When a (010)-oriented surface of Sn2BiSbTe5 (Cm) (thickness t = 9.3 Å) is calculated with DFT (r2SCAN), the γ_surf is 0.23 J/m^2.

When a (001)-oriented surface of SrSeO4 (P21/c) (thickness t = 10.4 Å) is calculated with PBEsol+D3(BJ) (remark: doubtful: it includes the strain energy of another functional's geometry), the γ_surf is 0.57 J/m^2.

When the (100) surface of Co2Pt2Ni7 (C2/m) (11.4 Å film) is calculated with DFT (r2SCAN), the γ_surf is 2.47 J/m^2.

When a (110)-oriented surface of AuZnGe (F-43m) (thickness t = 8.6 Å) is calculated with DFT (r2SCAN), the γ_surf is 0.83 J/m^2.

We ran DFT-PBEsol on a (11-20)-oriented surface of RbCrSe2 (P-3m1) (thickness t = 5.7 Å) and found that its γ_surf is 0.52 J/m^2.

When a (001)-oriented surface of TlAt (Fm-3m) (thickness t = 10.5 Å) is calculated with hybrid DFT (HSE06), the γ_surf is 0.07 J/m^2.

We ran EAM (force field) on the (110) surface of Ti2W (I4/mmm) (11.3 Å film) and found that its γ_surf is 1.71 J/m^2.

When a (001)-oriented surface of Sc4CSn2 (I4/mmm) (thickness t = 7.4 Å) is calculated with hybrid DFT (HSE06) (remark: doubtful: it includes the strain energy of another functional's geometry), the γ_surf is 0.67 J/m^2.

When the (0001) surface of V3Zn3Al (P63/m) (4.3 Å film) is calculated with PET-OMAD-S (machine-learned potential), the γ_surf is 1.64 J/m^2.

We ran hybrid DFT (HSE06) on a (110)-oriented surface of Ir4Rh4Ni (I4/mmm) (thickness t = 11.3 Å) (remark: doubtful: it includes the strain energy of another functional's geometry) and found that its γ_surf is 2.77 J/m^2.

We ran DFT-PBEsol on the (10-11) surface of CuAl4 (R-3m) (4.9 Å film) and found that its γ_surf is 1.05 J/m^2.

When a (100)-oriented surface of BaZn2Al5 (Immm) (thickness t = 6.3 Å) is calculated with DFT (r2SCAN), the γ_surf is 0.72 J/m^2.

When a (010)-oriented surface of In2GaP2As (Cm) (thickness t = 10.2 Å) is calculated with DFT-PBEsol, the γ_surf is 0.65 J/m^2.

When the (11-20) surface of Sc4Ag2ZnGa (R-3m) (4.7 Å film) is calculated with SOGGA (remark: doubtful: it includes the strain energy of another functional's geometry), the γ_surf is 1.43 J/m^2.

We ran PET-OMat-S+D3(BJ) (machine-learned potential) on the (100) surface of Cs2MoOBr5 (I4mm) (3.7 Å film) and found that its γ_surf is 0.16 J/m^2.

When a (100)-oriented surface of KAgF5 (C2/m) (thickness t = 8.5 Å) is calculated with hybrid DFT (HSE06) (remark: doubtful: it includes the strain energy of another functional's geometry), the γ_surf is 0.08 J/m^2.